Simulation summary

Calculations on hexagonal tantalum diboride with DFT (r2SCAN) yield a product of resistivity and electron mean free path along the c direction of 5.545 10⁻¹⁶ Ω m².